{"compound": "Ir5Cr", "system": "thin (10-10)-oriented layer, about 12 Å thick ({11-20} on the underlying hexagonal axes)", "method": "hybrid DFT (HSE06)", "density of electronic states g(E) within roughly 0.2 eV on either side of the Fermi level [states/eV per atom]": 0.869}
{"compound": "CoFe2", "space_group": "P-3m1, trigonal", "system": "(10-10) surface, 3.4 Å film", "method": "hybrid DFT (HSE06)", "density of electronic states g(E) within roughly 0.2 eV on either side of the Fermi level [states/eV per atom]": 0.317, "spin polarization around the Fermi energy [%]": -25.88, "maximum local spin moment [Bohr magnetons]": 3.275}
{"compound": "Y8InSe4", "space_group": "I4/m", "system": "(101) surface, 3.8 Å film", "method": "DFT (r2SCAN)", "density of electronic states g(E) within roughly 0.2 eV on either side of the Fermi level [states/eV per atom]": 0.979}
{"compound": "Ti3Hf3Ge2Si", "space_group": "P-62m, hexagonal", "system": "(10-10) surface, 12.1 Å film", "method": "DFT (r2SCAN)", "density of electronic states g(E) within roughly 0.2 eV on either side of the Fermi level [states/eV per atom]": 0.832}
{"compound": "rutile VO2", "space_group": "P42/mnm", "method": "rMS-RPBEl", "density of electronic states g(E) within roughly 0.2 eV on either side of the Fermi level [states/eV per atom]": 0.441, "spin polarization around the Fermi energy [%]": 100, "maximum local spin moment [Bohr magnetons]": 1.124}
{"compound": "Fe3Mn2", "space_group": "C2/m, monoclinic", "system": "(100) surface, 17.2 Å film", "method": "DFT (PBEsol)", "density of electronic states g(E) within roughly 0.2 eV on either side of the Fermi level [states/eV per atom]": 1.216, "spin polarization around the Fermi energy [%]": 42.51}
{"compound": "Al3Pd2Nb", "space_group": "P4/mmm, tetragonal", "system": "(101) surface, 5.6 Å film", "method": "DFT (PBEsol)", "remark": "doubtful", "density of electronic states g(E) within roughly 0.2 eV on either side of the Fermi level [states/eV per atom]": 0.563}
{"compound": "Mo8W3Nb", "space_group": "Cmmm, orthorhombic", "system": "(010) surface, 9.4 Å film", "method": "DFT (PBEsol)", "density of electronic states g(E) within roughly 0.2 eV on either side of the Fermi level [states/eV per atom]": 0.767}
{"compound": "Al3Pt2La2Mg", "space_group": "Cm, monoclinic", "method": "DFT (PBEsol)", "density of electronic states g(E) within roughly 0.2 eV on either side of the Fermi level [states/eV per atom]": 0.658, "Hill shear modulus [GPa]": 31.58, "Hill-averaged Young's modulus [GPa]": 83.46, "Poisson's ratio from the Hill-averaged bulk and shear moduli": 0.322, "longitudinal wave velocity of the polycrystalline aggregate [km s⁻¹]": 3.950, "vt (polycrystal) [km s⁻¹]": 2.026}
{"compound": "AgAu8", "space_group": "I4/mmm, tetragonal", "method": "DFT (LDA)", "density of electronic states g(E) within roughly 0.2 eV on either side of the Fermi level [states/eV per atom]": 0.277}
{"compound": "Sc4NS", "space_group": "C2/m, monoclinic", "method": "DFT (r2SCAN)", "density of electronic states g(E) within roughly 0.2 eV on either side of the Fermi level [states/eV per atom]": 0.573}
{"compound": "ordered Ga0.75Al0.25P0.5Sb0.5", "space_group": "R3m, rhombohedral", "method": "DFT (r2SCAN)", "density of electronic states g(E) within roughly 0.2 eV on either side of the Fermi level [states/eV per atom]": 0.023}
{"compound": "Y2ZrP3", "space_group": "I4/mmm", "method": "HSEsol+SOC", "density of electronic states g(E) within roughly 0.2 eV on either side of the Fermi level [states/eV per atom]": 0.222}
{"compound": "Fe2Sb3", "space_group": "R-3c, rhombohedral", "system": "(10-11) surface, 5.2 Å film", "method": "DFT (PBEsol)", "density of electronic states g(E) within roughly 0.2 eV on either side of the Fermi level [states/eV per atom]": 0.928, "spin polarization around the Fermi energy [%]": -42.00, "maximum local spin moment [Bohr magnetons]": 2.271}
{"compound": "PdAuAg4", "space_group": "C2/m", "system": "(010) surface, 6.1 Å film", "method": "DFT (PBEsol)", "remark": "doubtful", "density of electronic states g(E) within roughly 0.2 eV on either side of the Fermi level [states/eV per atom]": 0.296}
{"compound": "Al4TaTi", "space_group": "Cmcm, orthorhombic", "system": "(010) surface, 12.2 Å film", "method": "WC", "remark": "doubtful", "density of electronic states g(E) within roughly 0.2 eV on either side of the Fermi level [states/eV per atom]": 0.445}